Simulation summary

- α-cristobalite SiO2(101) with 4.9 single silanols per nm², band of the Si-O stretch of OH bonded to Si and Ta (mixed with the Si-O stretch of OH bonded to Si; one mode per cell) at the reacting site before the step Ta-O-H* + HfCl4 → Ta-O-HfCl3* + HCl (earlier: TaCl5 binds at O-H and loses Cl as HCl, then H2O replaces the grafted group's Cl with OH, releasing HCl (four times)), 1.6 nm² cell: r2SCAN+rVV10 (remark: such values missed their lab check in r2SCAN+rVV10) harmonic frequency 891 cm⁻¹